DFT results

Crystal  System  Functional  Remark  Quadrupole coupling C_Q of ⁷¹Ga [MHz]  Field-gradient asymmetry η
amorphous InGaZnO4  Ga atom (bonded to 4 O; 3.48 Å from the defect) at interstitial H (charge -1; as H on metal; nearest metals In at 1.9 Å, In at 2.2 Å, Ga at 2.6 Å, Ga at 2.6 Å and Zn at 2.8 Å)  DFT-r2SCAN  such values missed their lab check; a learned potential made the glass; usually not the lowest form at this charge  15.2  0.25